First-principles data

Q: What does DFT (PBE) give for the (10-10) surface of wurtzite GaSb (P63mc) (11.4 Å film)?
A: The surface energy σ is 0.4 J/m2.

Q: What does PBE+D3(BJ) give for a nanosheet of Janus SnSSe (2-layer)?
A: The mean distance to the closest neighbouring atom is 2.642 Å, the thickness between the outermost atoms is 8.999 Å and the mean interlayer d-spacing is 5.920 Å.

Task: estimate the DFT (PBE) result for half-Heusler ScPdSb (F-43m) (remark: doubtful: the gap is so narrow that the bands may be inverted).
Answer: effective mass of electrons 0.80 m₀

Task: estimate the DFT-LDA result for the Hg_{Ga} defect (next to 4 Ga and 8 Ta) in Ta₂Ga₃ (P4/m) (1 in every 18 substituted) (remark: doubtful: it includes the strain energy of another functional's geometry).
Answer: substitution energy 0.0 eV